Computed values

Q: What does RPBE give for Cs8Pt [I4/m] (compare: mixture)?
A: The bandgap computed using the RPBE functional is 0.00 eV.

Task: estimate the RPBE result for Sc$_{2}$TcCu [Fm$\bar{3}$m] (compare: elements).
Answer: bandgap computed using the RPBE functional 0.00 eV